1. γ-AlTi (P4/mmm), uniaxially strained by +1.5% along [110]: r2SCAN+rVV10 mean atomic volume 16.1 Å³ per atom
2. N-Nb2O5 (C2/m), -3.6% biaxial strain in the (001) plane: PET-OMat-S (machine-learned potential) strain energy per atom 42.52 meV per atom, average in-plane stress (tensile positive) -12.28 GPa
3. MnPt3Ni4 (P4/mmm), +1% biaxial strain in the (001) plane: r2SCAN (remark: not the ground state) magnetic moment 1.05 μB per atom
4. CuScBaS3 (Cmcm): r2SCAN cell length a 3.896 Å, unit-cell parameter b 13.44 Å, lattice parameter c 9.811 Å, ρ 4.421 g/cc, average distance from each atom to its closest neighbor 2.490 Å
5. TiMnTe8 (P422): r2SCAN+rVV10 (remark: doubtful: it includes the strain energy of another functional's geometry) formation energy per atom -0.25 eV/atom
6. HgO (R3m): r2SCAN ρ 10.23 g/cc, average distance from each atom to its closest neighbor 2.232 Å, cell length a 3.808 Å, lattice parameter c 25.19 Å, mean bond length between the Hg site and its 4 nearest neighbours 2.278 Å [expt.: HgO (montroydite, orthorhombic, Pnma): density 11.14 g/cm³]
7. AlCuFe2C (P4/mmm): PET-OMat-S (machine-learned potential) formation energy per atom -0.01 eV/atom
8. Fe6VNb (P-6m2): LDA calculated electronic band gap 0.00 eV
9. Mo8Ta (I4/mmm), +1% (100) biaxial strain: optPBE-vdW calculated electronic band gap 0.00 eV
10. Zn2MgSSe2 (Cmc2_1): PBEsol formation energy per atom -0.90 eV/atom
11. Sr2SeI2 (R-3m): PBEsol+D3(BJ) m_e* 0.66 m0
12. Nb2MoCo (P4/mmm): MACE-MPA-0 (machine-learned potential) formation energy per atom -0.07 eV/atom
13. Li3AuCl4 (R3m): PBEsol m_e* 0.60 m0
14. Sc6AsN5 (P31m): PBEsol C33 107.3 GPa, C44 61.69 GPa, ν_VRH 0.366, polycrystalline P-wave velocity 6.637 km s⁻¹, transverse sound velocity v_t of the polycrystalline aggregate 3.050 km s⁻¹, θ_D from elastic constants 410.9 K
15. TbMg4La3 (P4/mmm): PBEsol (remark: doubtful: the k-mesh, or the interpolation on it, may be too coarse) lattice parameter c 15.54 Å
16. PdCo2NiGe4 (Pm): MACE-MPA-0 (machine-learned potential) lowest zone-center optical phonon frequency (negative if imaginary) 91.22 cm⁻¹
17. PtSn2VSe8 (P3m1), uniaxially strained by -0.8% along [0001]: MS-PBEl magnetic moment 0.11 μB per atom
18. CoRu3NbTi3 (Amm2): PBEsol formation energy per atom -0.53 eV/atom
19. SrMg2Au2In2 (R-3m): PET-MAD-S 1.6 (machine-learned potential) mean atomic volume 24.0 Å³ per atom
20. TaCo2Si2 (I4/mmm), -2.4% (100) biaxial strain: SG4 near-Fermi-level density of states (DOS, window half-width ≈ 0.2 eV) 0.504 states/eV per atom, strain energy per atom 18.97 meV per atom, average in-plane stress (tensile positive) -10.38 GPa
21. Al4Ru2PtCo (P4mm): PBEsol mean atomic volume 13.0 Å³ per atom
22. SnAu5As2 (Immm): MACE-MPA-0 (machine-learned potential) (remark: doubtful: it relaxed to a cell whose proportions differ from the given one's by over 8%) bulk modulus K 86 GPa
23. Hf2Si2CGe3 (Cmm2): HSE06 calculated electronic band gap 0.00 eV
24. KLaHf2O6 (Amm2), at 7.5 GPa: PET-OMat-S (machine-learned potential) mean atomic volume 13.4 Å³ per atom